Calculated properties

According to transition-state theory on rev-vdW-DF2//r2SCAN+rVV10, (1,3-cyclohexadiene)(p-cymene)ruthenium adsorbed on a full inhibitor layer of bis(dimethylamino)dimethylsilane (bound by SiMe2(NMe2)2 + H* → SiC4H12N* + C2H7N; 0.7 per nm²) on amorphous SiO2 with a methylated surface, used as a model of SiOCH, having 2.8 Si-CH3 and 1.4 OH per square nanometer (cell footprint 1.45 nm²) (remark: not checked against measurements; one patch of a glass that a learned potential made; the slab may have a lower form; with estimated vibrations) has an Arrhenius E_a for molecular desorption at 250 °C of 0.65 eV, a lg(k_des/s⁻¹), molecular desorption, T = 150 °C of 11.1 and a lg(k_des/s⁻¹), molecular desorption, T = 250 °C of 12.6.